First-principles data

Within HISS, YMgAl4 in F-43m, cubic is found to have a calculated band-gap energy of 0.00 eV.

Within PET-OMat-S (machine-learned potential), GaAl2BN4 in R3m, rhombohedral is found to have an isotropic shear modulus μ (Hill approximation) of 88.18 GPa, a Young's modulus (Voigt–Reuss–Hill average) of 231.7 GPa, a C11 of 300.8 GPa, a C12 of 196.6 GPa, a C13 of 91.78 GPa and a C33 of 513.5 GPa.